Calculated properties

Calculations on Al2SiCN2 in P3m1 with r2SCAN meta-GGA yield a magnetization M of 0.00 Bohr magnetons per atom.

With r2SCAN meta-GGA, we obtain for Cs2PtH4 in I4/mmm a magnetization M of 0.00 Bohr magnetons per atom.